TaTi3Si2Ge2 (Pmm2), neutral Ta-on-Ge antisite (site 1 of 2), 32-atom cell, from the pure elements by DFT-LDA (remark: doubtful: it includes the strain energy of another functional's geometry) -> formation energy 0.97 eV
shandite-type Pd3Pb2Se2, Sb-on-Pb substitution (Sb_Pb) (6-fold site), sublattice concentration 1/8 by r2SCAN meta-GGA -> density of states within about 0.4 eV of the Fermi level 0.317 states/eV per atom
(100)-oriented La2Sc2Sb2P surface (#139), thickness t = 9.6 Å by DFT (PBEsol) -> work function 3.29 eV
ZrAu2Ga (#225), Cd-on-Au substitution (Cd_Au), sublattice concentration 1/16 by DFT (PBEsol) -> density of states within about 0.4 eV of the Fermi level 0.392 states/eV per atom
Ba3V2O8 (#166), Y-on-vanadium substitution (Y_V), sublattice concentration 1/4 by HISS -> computed widest gap near the Fermi level 5.396 eV, computed gap between filled and empty levels 5.396 eV; vs experimental value: undoped Ba3V2O8 (rhombohedral, R-3m): optical gap = 4.0 eV (fundamental absorption boundary, optical absorption)
(11-20)-oriented YHfP2 surface (#166), thickness t = 7.6 Å by DFT-LDA (remark: doubtful: it includes the strain energy of another functional's geometry) -> surface energy 1.77 J/m2
Pd2Au4In5Sn3 (#1) by DFT (PBEsol) -> mean distance from In to its 5 nearest neighbours 2.793 Å
LaCoNiGa5 (#44) by r2SCAN meta-GGA -> formation energy -0.50 eV/atom
Y3PtPd2Sn3 (P-62m) by r2SCAN meta-GGA -> volume 21.7 Å³/atom
NaAgC2 (#123) by r2SCAN meta-GGA -> elastic constant C44 3.33 GPa, Poisson's ratio (Hill average) 0.292
MgNbRuAl (#216) by PBEsol+DMFT -> largest lasting moment of a d shell in the paramagnet 0.030 μB, largest instantaneous moment of a d shell 1.743 μB
Ag3VSe4 (#215), neutral vacant Se site (Va_Se), 32-atom supercell, referenced to the pure elements by r2SCAN meta-GGA -> formation energy 1.76 eV
(100)-oriented NaAgF2 surface (#12), thickness t = 5.4 Å by DFT-LDA -> electron affinity 4.04 eV
Fr2TaSCl5 (I4mm), neutral Cl interstitial, 36-atom cell by DD-r2SCANH (remark: doubtful) -> computed widest gap near the Fermi level 3.041 eV, computed gap between filled and empty levels 3.041 eV
Ga2Al2NP3 (#156), C-on-P substitution (C_P) (next to 1 Al and 3 Ga), dopant: C, 8.33% by HSE06 hybrid DFT -> computed widest gap near the Fermi level 0.767 eV, computed gap between filled and empty levels 0.000 eV
TaRhNi4 (#216), neutral Rh antisite on the Ni site (Rh_Ni), 24-atom supercell, referenced to the pure elements by r2SCAN meta-GGA -> formation energy 0.44 eV
Cs3BP2 (#15), Se-on-P substitution (Se_P), sublattice concentration 1/8 by HSE06 hybrid DFT -> computed widest gap near the Fermi level 2.164 eV, computed gap between filled and empty levels 0.000 eV
Y4Pd3Ge (#25), neutral vacant Y site (Va_Y) (next to 1 Ge and 6 Pd), supercell size: 32 atoms by DFT (PBEsol) -> density of states within about 0.4 eV of the Fermi level 0.614 states/eV per atom
ringwoodite (Mg2SiO4), Ir-on-Si substitution (Ir_Si), sublattice concentration 1/4 by r2SCAN meta-GGA -> net spin moment of the cell 1 μB, largest spin moment on one atom 0.507 μB
HfPtSe2Te2, neutral Pt-on-Hf antisite in a sheet, 36-atom cell, from the pure elements by HSE06 hybrid DFT (remark: doubtful: it includes the strain energy of another functional's geometry) -> formation energy 2.30 eV
CuHfNS (#166) by HSE06 hybrid DFT -> formation energy -1.23 eV/atom
Pd4GaAl3 (#146), neutral vacant Pd site (Va_Pd) (13-fold site), supercell size: 32 atoms by r2SCAN+rVV10+SOC -> density of states within about 0.4 eV of the Fermi level 0.277 states/eV per atom
Ba2TiSnO6 (#225) by r2SCAN meta-GGA -> formation energy -2.98 eV/atom
CsRbTlBi (#44) by HISS (remark: doubtful: the gap is so narrow that the bands may be inverted) -> hole mass (harmonic mean over directions) 0.637 m_e
(111)-oriented Cu3Au-type Pt3Sn surface, thickness t = 9.3 Å by r2SCAN+SOC -> density of states within about 0.2 eV of the Fermi level 0.739 states/eV per atom
(101)-oriented LiLuS2 surface (#141), thickness t = 9.5 Å by HSE06 hybrid DFT -> electron affinity 2.92 eV
(11-20)-oriented La2AsSb surface (#194), thickness t = 6.6 Å by DFT (PBEsol) -> electron affinity 3.39 eV
Y3TaPt12 (P4/mmm), neutral Pt-on-Y antisite (site 2 of 2), 32-atom cell by HISS -> density of states within about 0.4 eV of the Fermi level 0.456 states/eV per atom
K3In2Br5 (#139), neutral In antisite on the K site (In_K) (site 1 of 2), 30-atom supercell, referenced to the pure elements by r2SCAN+rVV10 (remark: doubtful: it includes the strain energy of another functional's geometry) -> formation energy 2.66 eV
MnCo2Sn (Fm-3m), Cd substituting for Sn, 25% Cd by HSE06 hybrid DFT -> density of states within about 0.4 eV of the Fermi level 0.344 states/eV per atom, spin polarisation near the Fermi level -38.25 %, net spin moment of the cell 31.36 μB, largest spin moment on one atom 4.193 μB
Y5Ru2Ga (Fmmm), Al substituting for Ga, 1 in 4 by r2SCAN meta-GGA -> density of states within about 0.4 eV of the Fermi level 0.722 states/eV per atom
Ba2CuGe2O7 (P-421m), P substituting for O (next to 2 Ge), 1 in 28 by PBEsol+DMFT (remark: doubtful: the run may have ended in a false, metastable or unconverged electronic or spin state) -> largest lasting moment of a d shell in the paramagnet 0.955 μB, largest instantaneous moment of a d shell 0.987 μB